dirhenium decachloride (C222_1, orthorhombic) was studied in r2SCAN+rVV10 (remark: the magnetic order is undecided), where its maximum local magnetic moment equals 1.15 Bohr magnetons, its net magnetization equals 0.16 T and its energy of the lowest non-ferromagnetic order relative to the ferromagnetic state equals 1 meV per magnetic atom.
GeReO4 (P2/c) was studied in r²SCAN, where its maximum local magnetic moment equals 0.65 Bohr magnetons, its net magnetization equals 0.00 T and its energy of the lowest non-ferromagnetic order relative to the ferromagnetic state equals -127 meV per magnetic atom.